{"formula": "monoclinic In2Ge2O7", "xc": "r2SCANh", "remark": "without LO-TO splitting", "maximum zone-center phonon frequency (no LO-TO splitting) [1/cm]": 1040}
{"formula": "Cd3V2O8 (cadmium vanadium oxide)", "sg": "Cmce", "xc": "HSE06", "net spin moment [μB per atom]": 0.00}
{"formula": "K2Te3O7", "sg": "P-1", "case": "(1-11) face", "xc": "r²SCAN", "surface energy per unit area [J/m^2]": 0.22}
{"formula": "Sc-Pd compound Sc3Pd4", "sg": "R-3", "case": "gap: HSE06, wavelength: 275, period: 100, width: 30, height: 150", "xc": "r2SCAN, with independent particles", "n (film, λ = 275 nm)": 2.49, "extinction coefficient k of the film at 275 nm": 2.49}
{"formula": "LuTiTaO6", "sg": "P21/c", "xc": "HSE06", "V/N [Å³ per atom]": 11.5}
{"formula": "Sr8Ga8O19 (strontium gallium oxide)", "sg": "Cm", "xc": "r²SCAN", "net spin moment [μB per atom]": 0.00}
{"formula": "Zr3Co3Sb3H2", "sg": "P-62m", "xc": "r²SCAN", "formation energy from the elements [eV per atom]": -0.47}
{"formula": "Na3B3As2O9", "sg": "P2_1/c", "xc": "r2SCANh", "calculated E_gap [eV]": 5.12}
{"formula": "ScTaC2", "sg": "R-3m", "xc": "the bands' velocities (r2SCAN, with PBEsol's spin-orbit correction)", "ħω_p (r2SCAN, incl. any SOC correction) [eV]": 3.55}
{"formula": "ZrTa2N (zirconium tantalum nitride)", "sg": "P4/nmm", "xc": "the Boltzmann equation for a metal (on r2SCAN's electron-phonon coupling, with PBEsol's spin-orbit correction)", "r2SCAN electron mean free path at room temperature, including any spin-orbit correction [nm]": 3.6, "phonon-limited electrical resistivity at room temperature (r2SCAN, including any spin-orbit correction) [μΩ cm]": 38.31, "electrical resistivity of a square nanowire 8 nm wide at room temperature (r2SCAN, with any SOC correction) [μΩ cm]": 47.7, "τ_Drude (300 K, r2SCAN, SOC-corrected where applicable) [fs]": 7.2, "resistivity along the most resistive direction divided by that along the least resistive (r²SCAN, any spin-orbit correction included)": 1.53, "minimum over directions of the phonon-limited resistivity ρ at room temperature (r2SCAN, with SOC correction if any) [μΩ cm]": 33.88}
{"formula": "Sr3Ni4Cu2P6 (strontium nickel copper phosphide)", "sg": "Immm", "xc": "r²SCAN", "net spin moment [μB per atom]": 0.00}
{"formula": "ZnCo3Fe8O16 (zinc cobalt iron oxide)", "sg": "P-4m2", "xc": "r2SCAN+U", "formation energy from the elements [eV per atom]": -1.62}
{"formula": "Rb2NiF6", "sg": "Fm-3m", "xc": "r²SCAN", "formation energy from the elements [eV per atom]": -2.50}
{"formula": "CaGaO(BO3)", "sg": "Ccc2", "xc": "Boltzmann equation in r2SCAN", "coherence fraction κ_C/(κ_P + κ_C) at room temperature from r2SCAN BTE calculations [%]": 14.00, "max/min LTC anisotropy at room temperature (DFT-r2SCAN + BTE)": 1.36, "smallest principal value of the lattice thermal conductivity tensor at room temperature from the Boltzmann transport equation with r²SCAN [W m-1 K-1]": 3.00, "mean phonon Γ/ω (r2SCAN, 300 K) [%]": 2.5, "r2SCAN BTE lattice thermal conductivity at room temperature, averaged over x, y and z [W m-1 K-1]": 3.46}
{"formula": "Sc4SbTe3", "sg": "P-3m1", "xc": "r2SCAN+rVV10", "crystallographic density D_x [g cm⁻³]": 5.65, "decomposition energy (negative if stable) [meV atom⁻¹]": 6, "atomisation energy per atom [eV per atom]": 4.71, "DOS at the Fermi level [per eV per atom]": 0.52}
{"formula": "Sr-Rh-Cd compound SrRhCd2", "sg": "Cmcm", "case": "(130) face", "xc": "r²SCAN", "workfunction [eV]": 3.33}
{"formula": "SrCaYBiO6", "sg": "P-1", "case": "wavelength: 589", "xc": "HSE06", "589 nm refractive index calculated with the HSE06 hybrid functional": 1.99, "HSE06 birefringence at 589 nm": 0.020}
{"formula": "Li3SbS4", "sg": "Pmn2_1", "xc": "an optimally tuned hybrid with spin-orbit coupling", "calculated E_gap [eV]": 4.31}
{"formula": "Hf6PtC4", "sg": "Cmcm", "xc": "r²SCAN", "cutoff MFP giving half of the total lattice thermal conductivity at room temperature by the BTE with the r2SCAN meta-GGA [nm]": 49.4, "four-phonon contribution to the total scattering rate of heat-carrying phonons at room temperature (BTE, r2SCAN) [%]": 4.9, "r2SCAN lattice thermal conductivity for 50 nm grains normalized to the bulk value at room temperature [%]": 46.4}
{"formula": "Ti-Nb-In compound Ti4NbIn3", "sg": "I4/mmm", "xc": "r2SCAN, from the Fermi surface", "average unscreened plasma frequency [eV]": 1.96}
{"formula": "Y2TeSe2", "sg": "Pnma", "xc": "rev-vdW-DF2", "net spin moment [μB per atom]": 0.00}
{"formula": "MgCdSn2P4 (magnesium cadmium tin phosphide)", "sg": "I-4", "xc": "AMSET without the carriers' screening of phonons (r2SCAN's bands fitted to HSE06's, with spin-orbit coupling)", "polar optical phonon (POP) fraction of intrinsic hole scattering at 600 K [%]": 89, "AMSET p-type PF_best/PF_worst at 600 K and the optimal doping for the best axis": 1.0, "p-type PF_max (AMSET, best axis, 600 K) [μW/(cm K²)]": 35.2, "AMSET electrical conductivity at 600 K for a hole concentration of 10¹⁹ cm⁻³ [S/cm]": 46, "AMSET-calculated mobility at 600 K for a hole concentration of 10¹⁹ cm⁻³ [cm² V⁻¹ s⁻¹]": 29}
{"formula": "KBaGa", "sg": "Cmcm", "xc": "r²SCAN", "calculated E_gap [eV]": 0.00}
{"formula": "sulvanite-type Cu3NbTe4", "case": "(100) face", "xc": "r²SCAN", "remark": "may be polar", "surface energy per unit area [J/m^2]": 0.53}